First-principles data

## beta-LaS3Yb, (011) face
r2SCAN+rVV10 results
surface energy per unit area: 0.79 J/m^2